Calculated properties

Within r²SCAN, CaH2F4 (space group Fddd) is found to have a computed electronic band gap of 8.64 eV.